With r2SCAN+rVV10, we obtain for orthorhombic Na$_2$H (Ibam) a density ρ of 0.98 g/cm^3, a formation energy ΔE$_{cp}$ relative to the most competing phases of 181 meV atom⁻¹, an energy of cohesion of 1.55 eV/atom and a total density of states (TDOS) at E$_F$ of 0.24 per eV per atom. With DFT-r2SCAN, we obtain for orthorhombic Pb$_4$Lu$_2$O$_7$ (Aem2) (without spin polarization) a heat of formation of -2.2 eV/atom. With DFT-r2SCAN, we obtain for hexagonal Si$_3$B$_3$O$_9$N (P-6c2) a net spin moment of 0.0 μB per atom. With r2SCAN with independent particles and G0W0's gap, at long wavelengths, we obtain for CaMg2P2 (P-3m1) a Δn(ω→0) in the IPA of 0.046 and a zero-frequency IPA refractive index n(0) of 2.55. Calculations on monoclinic In$_8$Sn$_2$O$_{15}$ (C2/c) (wavelength: 633, thickness: 10) with DFT-r2SCAN yield an a* of -2, a yellowness (b*) of -20, a CIE 1976 a,b chroma of 20, a flat-surface absorptance averaged over the solar spectrum of 63 %, a visible light transmittance of a film 10 nm thick of 97 % and a width of the spectral range with hyperbolic behavior of 0.00 eV. Calculations on AlBN2 (P2) with DFT-r2SCAN yield a heat of formation of -1.4 eV/atom. Calculations on NiO2 (Pnma) with r2SCAN+U+rVV10, without spin-orbit coupling, averaged at 300 K, over all directions yield an average effective mass of holes of 2.87 mₑ. With DFT-r2SCAN, we obtain for the tetragonal Ba$_3$GaTe$_4$I (100) surface (I4/mcm) a surface energy σ of 0.3 J/m². Calculations on orthorhombic Ti$_2$NiB$_2$ (Cmmm) with PBEsol, Reuss's bound at 300 K yield a PBEsol Reuss bulk modulus K$_R$ at room temperature of 209.7 GPa. With the bands' velocities (r2SCAN, with PBEsol's spin-orbit correction), we obtain for hexagonal TaP (P-6m2) (spin-orbit: if heavy) an unscreened plasma frequency (r2SCAN, spin-orbit corrected where applicable) of 1.71 eV. With DFT-r2SCAN, we obtain for orthorhombic Sc$_3$Sb$_2$Te (Cmcm) a heat of formation of -1.2 eV/atom. With r2SCAN+U, we obtain for KTaSb2O6 (Pa-3) a computed band-gap energy of 3.5 eV. With DFT-r2SCAN, we obtain for rhombohedral B$_9$C$_2$N$_9$ (R3m) a compression modulus of 396 GPa. Calculations on cubic Ir$_4$Zn$_3$Al (Im-3m) with DFT-r2SCAN yield a compression modulus of 239 GPa. Calculations on the monoclinic Ca$_7$(CN$_2$)$_3$F$_8$ (31-1) surface (C2/m) with DFT-r2SCAN yield a surface energy σ of 0.5 J/m². Calculations on CuBe2AlS4 (I-4) with DFT-r2SCAN yield a modulus of rigidity (G) of 52 GPa and an E-modulus of 132 GPa. Calculations on Cr2O3F (Pmn21) with DFT-HSE06 yield a computed band-gap energy of 0.6 eV. Calculations on Lu2ZnS4 (Fd-3m) with an independent-particle absorption spectrum (r2SCAN+rVV10, shifted to HSE06's gap) yield a computed blueshift of the optical absorption onset from the electronic band gap of 1.51 eV, a birefringence at a wavelength of 589 nm of 0.000 and an index of refraction n for 589 nm light of 2.55. With DFT-r2SCAN, we obtain for triclinic PbThMo$_{10}$Re$_2$Se$_6$S$_{10}$ (P-1) a modulus of rigidity (G) of 48 GPa and an E-modulus of 121 GPa. With DFT-r2SCAN, we obtain for monoclinic PbTi$_2$SnW$_2$O$_{12}$ (Pc) a heat of formation of -2.5 eV/atom. Calculations on W2OsN (P63/mmc) with DFT-r2SCAN yield a minimum plasma energy ħω_p over all directions of 2.02 eV, an intraband plasma frequency maximised over crystal directions of 4.79 eV, an ω$_p$ (E ∥ a) of 4.79 eV, a b-axis plasma energy ħω_p of 4.79 eV, an ω$_p$ (E ∥ c) of 2.02 eV and a v$_F$ (rms) of 5.27 10⁵ m/s. Calculations on post-perovskite CaPtO$_3$ with DFT-r2SCAN yield a heat of formation of -1.8 eV/atom. Calculations on rhombohedral Sn$_2$Se$_3$ (R-3) with DFT-r2SCAN yield a heat of formation of -0.3 eV/atom. With DFT-r2SCAN, we obtain for AlSiCN (P3m1) a density ρ of 3.25 g/cm^3 and an energy of cohesion of 6.09 eV/atom.